At the HSE06 level, an adatom of H on the S face on free-standing monolayer MoSSe (Janus 2H) (remark: a charge is only barely stable) shows a stable charge state at midgap Fermi level of 1 e, an upper limit of the stable charge-state range of 1 e and a lowest stable charge state of -1 e.
According to dielectric-dependent range-separated hybrid r²SCAN, free-standing Janus WSSe ML (2H) containing P at one Se site (remark: a charge is only barely stable) has a stable charge state at midgap Fermi level of -1 e, an upper limit of the stable charge-state range of 1 e and a lowest stable charge state of -1 e.
According to rev-vdW-DF2, Cl adatom on freestanding monolayer 1T-HfS2 has a stable charge state at midgap Fermi level of -1 e.
According to r²SCAN+rVV10, Cu on W's site in free-standing monolayer 2H-WS2 has a stable charge state at midgap Fermi level of 0.00 e.
At the HSE06 level, As on P's site in free-standing monolayer phosphorene shows a stable charge state at midgap Fermi level of 0.00 e and an exclusively stable charge state of 0.00 e.
According to r²SCAN+rVV10, B-site Mo substitutional in a freestanding hexagonal BN sheet has a stable charge state at midgap Fermi level of 0.00 e.
At the HSE06 level, Sb adatom on a freestanding GaS monolayer shows a stable charge state at midgap Fermi level of 0.00 e, an upper limit of the stable charge-state range of 1 e and a lowest stable charge state of -1 e.
According to HSE06, substitutional defect Si_Te in an unsupported 2H-MoTe2 sheet one monolayer thick has a stable charge state at midgap Fermi level of 0.00 e, an upper limit of the stable charge-state range of 0.00 e and a lowest stable charge state of -1 e.
At the dielectric-dependent range-separated hybrid r²SCAN level, substitutional defect O_S in an unsupported 2H-MoS2 sheet one monolayer thick shows a stable charge state at midgap Fermi level of 0.00 e and an exclusively stable charge state of 0.00 e.
According to rev-vdW-DF2, S on Zr's site in free-standing monolayer 1T-ZrS2 has a stable charge state at midgap Fermi level of 0.00 e.
According to r²SCAN+rVV10, Ti on W's site beside O on Se's site in free-standing monolayer 2H-WSe2 has a stable charge state at midgap Fermi level of -1 e.
According to r²SCAN+rVV10, a vacancy of Te beside a vacancy of Te across the layer in free-standing monolayer 2H-WTe2 has a stable charge state at midgap Fermi level of 0.00 e.